Computed values

compound & space group & functional & net magnetic moment μ [μB per atom] \\
\hline
monoclinic Sr$_3$LaCr$_2$Mo$_2$O$_{12}$ & Pm & r²SCAN+U & 0.15 \\
hexagonal zirconium tribromide & P6$_3$/mcm & r²SCAN+rVV10 & 0.00 \\
Tl3Cu2MnBr9 & P-3m1 & r²SCAN+U+rVV10 & 0.00 \\
Rb2NbPdS4 & Fddd & r²SCAN+rVV10 & 0.00 \\